Formula, Space group, System, Method, 1064 nm reflectivity [%], Quasi-static Q_LSPR (−ε_1/ε_2) at 1064 nm, CIE L*, a* (CIE 1976 L*a*b*), CIE b*, C*_ab
BaAgCuAlSe4, I-4, "wavelength: 1064, thickness: 10", r2SCAN+rVV10, 13, 0.00, 52, 2, -4, 5